DFT results

Formula & Symmetry & Method & Bulk modulus K [GPa] \\
\hline
orthorhombic HgBe$_2$ZnS$_2$Se$_2$ & Cmm2 & HISS & 78 \\
tetragonal V$_6$Zn$_2$C & I4/mmm & r²SCAN & 193 \\
tetragonal Mg$_2$CdHgSe$_4$ & I$\bar{4}$ & GGA-PBEsol & 49 \\
orthorhombic AlInN$_2$ & Pmc2$_1$ & PET-OMAD-S (machine-learned potential) & 161 \\